Computed values

Formula; Symmetry; System; Functional; Atomic volume [Å³/atom]
cobalt iridium sulfide CoIrS3; Pna21; -; r²SCAN+rVV10; 14.6
lithium cobalt oxide LiCo2O3; C2/m; -; hybrid DFT (HSE06); 8.5
Cs2PoF6; P-3m1; -; hybrid DFT (HSE06); 21.7
YCuGe; P63mc; -; DFT (PBE); 19.2
RbMgRu4AlAs3; I4/mmm; -; DFT (r2SCAN); 20.0
Ti2Nb4C; C2/m; -; r²SCAN+rVV10; 15.8
Cs4I3Br; Pmm2; -; hybrid DFT (HSE06); 70.8
barium titanium sulfide BaTi6S8; R-3; NM calculation; DFT (PBE); 20.5